ZnBeScAlO$_{5}$ (#7) by r²SCAN → volume 10 Å³ per atom
Mg-Mo-Zn-Ga compound MgMo$_{5}$Zn$_{4}$Ga$_{10}$ (#87) by r²SCAN → volume 15 Å³ per atom